Simulation summary

Task: estimate the r2SCAN result for Zn2(BO3)(OH) in P21 (remark: signs depend on the cell's orientation).
Answer: ionic contribution to the Pockels coefficient r32 -0.74 pm/V, ionic contribution to the Pockels coefficient r12 -0.83 pm/V, ionic contribution to the Pockels coefficient r43 -0.44 pm/V, ionic contribution to the Pockels coefficient r63 -0.22 pm/V, ionic contribution to the Pockels coefficient r22 -0.70 pm/V and ionic contribution to the Pockels coefficient r52 -0.09 pm/V

Task: estimate the r2SCAN result for CaY2ZrO6 in R3 (remark: signs depend on the cell's orientation).
Answer: ionic contribution to the Pockels coefficient r11 -1.06 pm/V, ionic contribution to the Pockels coefficient r33 -0.93 pm/V, ionic contribution to the Pockels coefficient r13 -0.81 pm/V, ionic contribution to the Pockels coefficient r51 -0.37 pm/V, ionic contribution to the Pockels coefficient r41 -0.10 pm/V and ionic contribution to the Pockels coefficient r22 0.01 pm/V

Task: estimate the r2SCAN result for CsAsF4 in P21 (remark: signs depend on the cell's orientation).
Answer: ionic contribution to the Pockels coefficient r22 -1.14 pm/V, ionic contribution to the Pockels coefficient r43 0.41 pm/V, ionic contribution to the Pockels coefficient r12 0.62 pm/V, ionic contribution to the Pockels coefficient r32 -0.81 pm/V, ionic contribution to the Pockels coefficient r41 -0.32 pm/V and ionic contribution to the Pockels coefficient r63 -0.30 pm/V

Q: What does r2SCAN give for Zn3SeS2 in Cc (remark: signs depend on the cell's orientation)?
A: The ionic contribution to the Pockels coefficient r33 is 0.46 pm/V, the ionic contribution to the Pockels coefficient r11 is -0.32 pm/V, the ionic contribution to the Pockels coefficient r62 is 0.31 pm/V, the ionic contribution to the Pockels coefficient r21 is 0.31 pm/V, the ionic contribution to the Pockels coefficient r42 is -0.23 pm/V and the ionic contribution to the Pockels coefficient r51 is -0.23 pm/V.

Q: What does r2SCAN and r2SCAN+rVV10 give for PbSnTe2 in R3m (remark: signs depend on the cell's orientation)?
A: The ionic contribution to the Pockels coefficient r33 is -15.7 pm/V, the ionic contribution to the Pockels coefficient r51 is -5.47 pm/V, the ionic contribution to the Pockels coefficient r13 is -3.41 pm/V and the ionic contribution to the Pockels coefficient r22 is -0.08 pm/V.

Q: What does r2SCAN give for natrolite (Na2Al2Si3O10·2H2O) (remark: signs depend on the cell's orientation)?
A: The ionic contribution to the Pockels coefficient r13 is 0.84 pm/V, the ionic contribution to the Pockels coefficient r23 is -0.81 pm/V, the ionic contribution to the Pockels coefficient r51 is 0.61 pm/V, the ionic contribution to the Pockels coefficient r42 is -0.52 pm/V and the ionic contribution to the Pockels coefficient r33 is 0.40 pm/V.

Q: What does r2SCAN and r2SCAN+rVV10 give for WMo2Se2S4 in P3m1 (remark: signs depend on the cell's orientation)?
A: The ionic contribution to the Pockels coefficient r22 is 0.01 pm/V, the ionic contribution to the Pockels coefficient r33 is 0.01 pm/V, the ionic contribution to the Pockels coefficient r51 is 0.00 pm/V and the ionic contribution to the Pockels coefficient r13 is 0.00 pm/V.

Task: estimate the r2SCAN and r2SCAN+rVV10 result for Rb3SmP2S8 in P21 (remark: signs depend on the cell's orientation).
Answer: ionic contribution to the Pockels coefficient r32 -0.43 pm/V, ionic contribution to the Pockels coefficient r22 0.15 pm/V, ionic contribution to the Pockels coefficient r52 0.04 pm/V, ionic contribution to the Pockels coefficient r63 -0.04 pm/V, ionic contribution to the Pockels coefficient r12 -0.05 pm/V and ionic contribution to the Pockels coefficient r61 -0.05 pm/V

Task: estimate the r2SCAN result for CuSc5S8 in F-43m (remark: signs depend on the cell's orientation).
Answer: ionic contribution to the Pockels coefficient r41 0.71 pm/V

Task: estimate the r2SCAN result for Ca2BiVO6 in Cmc21 (remark: signs depend on the cell's orientation).
Answer: ionic contribution to the Pockels coefficient r13 1.78 pm/V, ionic contribution to the Pockels coefficient r23 1.24 pm/V, ionic contribution to the Pockels coefficient r33 -0.36 pm/V, ionic contribution to the Pockels coefficient r42 0.71 pm/V and ionic contribution to the Pockels coefficient r51 0.22 pm/V

Task: estimate the r2SCAN result for K2GeF6 in P63mc (remark: signs depend on the cell's orientation).
Answer: ionic contribution to the Pockels coefficient r13 -0.20 pm/V, ionic contribution to the Pockels coefficient r51 -0.07 pm/V and ionic contribution to the Pockels coefficient r33 -0.09 pm/V

Q: What does r2SCAN give for Nb2O5 in P212121 (remark: signs depend on the cell's orientation)?
A: The ionic contribution to the Pockels coefficient r52 is 3.67 pm/V, the ionic contribution to the Pockels coefficient r41 is 2.52 pm/V and the ionic contribution to the Pockels coefficient r63 is 1.46 pm/V.